crystal & case & functional & remark & result \\
\hline
ZrSiO$_4$ (amorphous) & reaction Si-O + NH3 → Si-NH2 + H-O of one molecule with one Si-O bond, at a 1.68 Å scissile bond chosen as representative, where the attacked silicon has 4 O ligands and the leaving oxygen binds 2 Si and 1 Zr at 87° and 123° to the bond & transition-state theory on r2SCAN+rVV10 & not checked against measurements; a learned potential made the glass; other bonds change too; the search is unsure in glasses with a metal; the highest of 3 saddles; includes the molecule's move from another atom, where it may react more easily; rough, as the saddle's unstable mode wasn't resolved; a higher saddle may lie on the way; no tunnelling or back reaction & intrinsic rate constant at 400 °C with the molecule in place at the bond (log10 of the value in s⁻¹) -5.7; intrinsic rate constant at 900 °C with the molecule in place at the bond (log10 of the value in s⁻¹) 2.1 \\
outward hopping of N at the Sc termination of ScSi(010) & axes c < a < b, 10.3×10¹⁴ N atoms/cm² adlayer (6 per cell), weakest-bound atom, others on the surface, most stable site 2.15–4.3 Å deep → most stable site ≤ 2.15 Å deep & rev-vdW-DF2 + harmonic transition-state theory & not checked against measurements; a host atom moved far off its site & common logarithm of the first-order rate constant (s⁻¹) at 200 °C -0.3; common logarithm of the first-order rate constant (s⁻¹) at 300 °C 2.0; common logarithm of the first-order rate constant (s⁻¹) at 400 °C 3.6 \\